K4SeSO6 in P3m1, No. 156, -3% (0001) biaxial strain, out-of-plane dimension fixed by DFT-HSE06 => calculated direct gap E_g,dir 5.948 eV
CsLiS in P4/nmm by PBE0 => calculated direct gap E_g,dir 4.253 eV
CaBe2P2 in P-3m1 by DD-RSH-CAM => calculated direct gap E_g,dir 2.208 eV
Ba2ZnSn in Fm-3m, No. 225 by HSE12+SOC => calculated direct gap E_g,dir 0.411 eV